formula & system & method & remark & result \\
\hline
a-SiO$_{2}$ with a surface OH coverage of 4.1 per nm² & reaction O-H* + Ru(acac)2(CO)2 → O-Ru(acac)(CO)2* + Hacac (Ru(acac)2(CO)2 = bis(acetylacetonato)dicarbonylruthenium), cell footprint 1.45 nm² & optB88-vdW//r2SCAN+rVV10 & r2SCAN+rVV10 missed its lab check on barriers; an approximate top, which may be no true saddle; crowded by its periodic images; one patch of a glass that a learned potential made; the saddle may be that of another motion; the slab has a lower form & E$_{a}$ from the adsorbed state 1.03 eV; ΔE‡ relative to the separated reactants -0.52 eV \\
clean Si(111)-2×2 with adatoms & reaction NH3(g) → NH2* + H* (dissociative adsorption; NH2 goes to the Si adatom and H to the Si rest atom) at an adatom and the nearest rest atom (bare Si and bare Si), 1.54 nm² cell & HSE06-D3(BJ)//r2SCAN+rVV10 & r2SCAN+rVV10 missed its lab check on barriers; a spin crossing wasn't calculated; its electronic state is in doubt; the surface has already gained unpaired spins & E$_{a}$ (from the adsorbed state) 0.69 eV \\